Crystal, Symmetry, System, Functional, Result
Sr₂MgAu₄Ge₃, "P4̄m2, no. 115", "neutral antisite Mg on the Au sublattice (MgAu) (site 3 of 3), supercell size: 30 atoms", r2SCAN+rVV10, density of states within about 0.4 eV of the Fermi level 0.381 states/eV per atom
Ca₂MnI₆, -, "neutral antisite Mn on the Ca sublattice (MnCa) in a sheet, supercell size: 36 atoms", DFT-LDA, electron affinity 4.20 eV